First-principles data

According to TASK, orthorhombic BeSiN2 (Pna21) (-1.5% biaxial strain in the (010) plane) has a conduction-band effective mass of 0.45 m₀.
According to HLE17, Na9NTe3 (Pm-3m) has a conduction-band effective mass of 0.23 m₀.
According to MS2, Pb3SnTe4 (C2/m) (-0.5% biaxial strain in the (001) plane) (remark: doubtful) has a conduction-band effective mass of 0.13 m₀.
According to r2SCAN+D3(BJ), C6H6N2O4S (Cc) ([001]–[010] shear strain: +0.75%) (remark: doubtful) has a conduction-band effective mass of 5.44 m₀.
According to DFT (LDA), Mg2SeS (P-4m2) has a conduction-band effective mass of 0.23 m₀.
According to TASK, Al2S3 (I4_1md) has a conduction-band effective mass of 0.43 m₀.
At the r2SCAN+D3(BJ) level, Ag2BiSbO4 (C2) (lattice fixed to that of K2BiSbO4) shows a conduction-band effective mass of 0.67 m₀.
At the DFT (LDA) level, InAlS3 (P6_3/mmc) ((10-10)-plane biaxial strain: +2%) shows a conduction-band effective mass of 0.13 m₀.
At the HLE17 level, V2CoIrSi2 (P-4m2) (lattice fixed to that of Nb2CoIrSi2) (remark: doubtful) shows a conduction-band effective mass of 0.40 m₀.
According to vdW-DF-cx, PbH3BrClF (Pnma) (lattice fixed to that of SnH3BrClF) has a conduction-band effective mass of 1.94 m₀.
At the rev-vdW-DF2 level, MnC18N5H16O4 (P-1) (uniaxially strained by +4.5% along [001]) (remark: doubtful) shows a conduction-band effective mass of 2.92 m₀.
According to revTPSS, ilmenite-type ZnTiO3 (R-3) (remark: doubtful) has a conduction-band effective mass of 2.96 m₀.
According to DFT-r2SCAN, CdSnZn2O4 (Pmm2) has a conduction-band effective mass of 0.36 m₀.
At the rev-vdW-DF2 level, GeBi4S7 (Cm) shows a conduction-band effective mass of 0.21 m₀.
According to DFT-PBEsol, Rb3Ag3As2 (R-3m) has a conduction-band effective mass of 0.30 m₀.
At the DFT-HSE06 level, Ga4Al2AsSb5 (C2) ((001) biaxial strain, ε∥ = +1%, ε⊥ = 0) shows a conduction-band effective mass of 0.06 m₀.